Computed values

HSE06 run on hexagonal CuNaTe in P63/mmc, hexagonal finished: theoretical energy gap = 1.7 eV